{"compound": "HF on the Al-terminated (110) surface of D0₂₃ ZrAl₃", "method": "RPBE//rev-vdW-DF2", "remark": "the same calculation in rev-vdW-DF2 missed its lab check on binding energies; some starts fell apart, so it may be short-lived", "harmonic Gibbs free energy of adsorption at 10 Pa and 200 °C [eV]": 0.89, "harmonic Gibbs free energy of adsorption at 10 Pa and 300 °C [eV]": 1.09, "harmonic Gibbs free energy of adsorption at 10 Pa and 400 °C [eV]": 1.28}
{"compound": "amorphous 1:3:6 indium-gallium-zinc oxide", "system": "Ga atom (bonded to 4 O; 3.63 Å from the defect) at interstitial H (charge -1; as a hydroxyl; nearest metals Zn at 2.4 Å, Ga at 2.4 Å, Zn at 2.5 Å, Zn at 2.6 Å and Ga at 2.6 Å)", "method": "r2SCAN", "remark": "such values missed their lab check; a learned potential made the glass; metals trap two of the electrons, and in HSE06 such forms are almost never as stable as charge +1; includes a lasting rearrangement of the glass", "⁷¹Ga NMR quadrupolar coupling parameter C_Q [MHz]": 12.1, "EFG asymmetry parameter η": 0.86}
{"compound": "germanium", "space_group": "Fd3̄m, cubic", "system": "In replacing Ge at the 90° Lomer dislocation, Burgers vector 1/2⟨110⟩, line along ⟨110⟩, glide plane (001), core structure: 5/7 ring, one defect per 16.1 Å of line", "method": "HSE06 on r2SCAN geometries", "remark": "the same calculation in r2SCAN missed its lab check in Si; an electronic state is unsure; the crystal between the cell's cores is strongly sheared", "segregation energy to the dislocation with EF at VBM + 0.05 eV, sign chosen so that positive means attraction [eV]": 1.20, "segregation energy to the dislocation with EF at VBM + 0.14 eV, sign chosen so that positive means attraction [eV]": 1.20}
{"compound": "gaseous AlMe2(dmp)", "system": "name: (3-dimethylaminopropyl)dimethylaluminium", "method": "binary-encounter-Bethe (BEB) theory on Hartree-Fock orbitals with an ωB97M-V threshold", "remark": "this method missed its lab check", "maximum total electron-impact ionization cross section [Å²]": 24.2}
{"compound": "freestanding (110)-oriented film of rocksalt GaN (Fm-3m, 10 cation layers thick)", "system": "2×2 slab, coverage of 3 H₂O per 50 Å² on each face", "method": "LDA on r2SCAN+rVV10 geometries", "remark": "not checked against measurements", "energy difference between the parent bulk and wurtzite (P63mc), parent minus wurtzite [meV per cation]": 872.5}
{"compound": "CH₃CH(CH₃)OH* → CH₃CH(CH₂)OH* + H* on Ru(0001) precovered with 5.9 Cl/nm²", "system": "1.02 nm² of surface per periodic cell", "method": "harmonic transition-state theory on RPBE//rev-vdW-DF2", "remark": "any barrier to entering the layer is left out; may be too fast, as any rise to the separated fragments isn't counted", "log₁₀ of the reaction probability per gas-surface collision at 300 °C, without blocking by the layer": -14.3}
{"compound": "aqueous [Mn(C4H4O6)(H2O)4]⁺", "system": "octahedral, quintet, ligand bound by 1 alcohol O and 1 carboxyl O, protonated at alcohol O and carboxyl O; ligand, in any protonation state: L-tartrate", "method": "B3LYP-D4/C-PCM with no outer waters", "interatomic distance between Mn and the ligand's alcohol O [angstrom]": 1.815, "manganese–carboxyl oxygen bond length [angstrom]": 1.923, "r_min(Mn–O_water) [angstrom]": 2.030, "length of the longest manganese–water bond [angstrom]": 2.251}
{"compound": "SiH3SiHSiH3 adsorbed on Ni/Si-terminated NiSi(111) precovered with 0.6 iPr-dad per nm²", "system": "1.54 nm² cell, iPr-dad: 1,4-diisopropyl-1,4-diazabutadiene", "method": "r2SCAN+rVV10//rev-vdW-DF2", "remark": "the same calculation in rev-vdW-DF2 missed its lab check on clean surfaces", "E_f (vs. SiH₄(g), H₂(g)) [eV]": -1.26}